First-principles data

K2TiI2Cl4 (I4/mmm); r2SCAN+rVV10; number of electrons in occupied 3p states per K atom: 6.0; occupied K 3p band center relative to the valence band maximum: -12.59 eV; number of electrons in occupied 3d states per Ti atom: 2.5; number of electrons in occupied 5p states per I atom: 5.4; occupied I 5p band center relative to the valence band maximum: -1.01 eV; number of electrons in occupied 3p states per Cl atom: 5.5
TiTaMoRu (P4mm); r2SCAN meta-GGA; number of electrons in occupied 4d states per Ru atom: 7.3; occupied Ru 4d band centre relative to EF: -2.84 eV
Ti3Ir2Zn (P-3m1); r2SCAN meta-GGA; number of electrons in occupied 3d states per Ti atom: 2.9; occupied Ti 3d band centre relative to EF: -2.56 eV; number of electrons in occupied 5d states per Ir atom: 8.0; occupied Ir 5d band centre relative to EF: -3.70 eV; number of electrons in occupied 3d states per Zn atom: 9.9; occupied Zn 3d band centre relative to EF: -7.77 eV
LaPtGa (P-6m2); r2SCAN meta-GGA; number of electrons in occupied 4s states per Ga atom: 1.2; occupied Ga 4s band centre relative to EF: -6.49 eV; number of electrons in occupied 4p states per Ga atom: 2.1; occupied Ga 4p band centre relative to EF: -2.42 eV
tetragonal Bi2YLa3 (P-4m2); r2SCAN+rVV10; number of electrons in occupied 5d states per La atom: 2.2; occupied La 5d band centre relative to EF: -1.57 eV; number of electrons in occupied 4f states per La atom: 0.1; occupied La 4f band centre relative to EF: -1.38 eV; number of electrons in occupied 4d states per Y atom: 2.0; occupied Y 4d band centre relative to EF: -1.25 eV
orthorhombic AuGd (Cmcm); r2SCAN meta-GGA; number of electrons in occupied 5d states per Gd atom: 2.2; occupied Gd 5d band centre relative to EF: -2.43 eV; number of electrons in occupied 4f states per Gd atom: 7.1; occupied Gd 4f band centre relative to EF: -5.73 eV; number of electrons in occupied 5d states per Au atom: 9.5; occupied Au 5d band centre relative to EF: -5.15 eV
hexagonal ZnK3RbSb2 (P6_3/mmc); r2SCAN+rVV10; number of electrons in occupied 5s states per Sb atom: 1.8; occupied Sb 5s band center relative to the valence band maximum: -7.99 eV; number of electrons in occupied 5p states per Sb atom: 4.7; occupied Sb 5p band center relative to the valence band maximum: -0.82 eV
cubic HfScBa2Se6 (Fm-3m); r2SCAN+rVV10; number of electrons in occupied 5p states per Ba atom: 6.0; occupied Ba 5p band centre relative to EF: -13.16 eV; number of electrons in occupied 3d states per Sc atom: 1.8; number of electrons in occupied 5d states per Hf atom: 2.8; number of electrons in occupied 4p states per Se atom: 4.9; occupied Se 4p band centre relative to EF: -2.11 eV
monoclinic C2HAg2ClN2S2 (P2_1/c); r2SCAN+rVV10; number of electrons in occupied 1s states per H atom: 0.7; occupied H 1s band center relative to the valence band maximum: -8.18 eV; number of electrons in occupied 3p states per S atom: 4.1; occupied S 3p band center relative to the valence band maximum: -4.21 eV; number of electrons in occupied 3p states per Cl atom: 5.7; occupied Cl 3p band center relative to the valence band maximum: -2.60 eV
La3Ni3Sb4 (I-43d); r2SCAN meta-GGA; number of electrons in occupied 5s states per Sb atom: 1.6; occupied Sb 5s band centre relative to EF: -9.16 eV; number of electrons in occupied 5p states per Sb atom: 3.6; occupied Sb 5p band centre relative to EF: -2.52 eV
rhombohedral In7Au2Ba3 (R-3m); r2SCAN meta-GGA; number of electrons in occupied 5p states per Ba atom: 6.0; occupied Ba 5p band centre relative to EF: -13.99 eV; number of electrons in occupied 5d states per Au atom: 9.7; occupied Au 5d band centre relative to EF: -4.66 eV; number of electrons in occupied 5s states per In atom: 1.3; occupied In 5s band centre relative to EF: -5.24 eV
Ba4CaMg (P4/mmm); r2SCAN meta-GGA; number of electrons in occupied 5p states per Ba atom: 6.0; occupied Ba 5p band centre relative to EF: -14.61 eV